First-principles data

compound  symmetry  functional  volume [Å³ per atom]
VHfTaO6  P42nm  r2SCAN  11.6